Computed values

Within HISS, the (0 0 1) surface of Pt8PdCu2 [No. 12] (11.8-Å-thick slab) (remark: doubtful: it includes the strain energy of another functional's geometry) is found to have a surface energy of 1.95 J/m2. Within MACE-MPA-0 (machine-learned potential), the (0 1 0) surface of TaW2Mo [No. 44] (6.7-Å-thick slab) is found to have a surface energy of 3.08 J/m2. The (11-20) surface of SrMgAu2Ge2 [No. 164] (4.4-Å-thick slab) was studied in PET-MAD-S 1.6 (machine-learned potential), where its surface energy equals 0.83 J/m2. The (1 0 0) surface of BaGaAlTe4 [No. 125] (12.6-Å-thick slab) was studied in PET-OMat-S (machine-learned potential), where its surface energy equals 0.15 J/m2.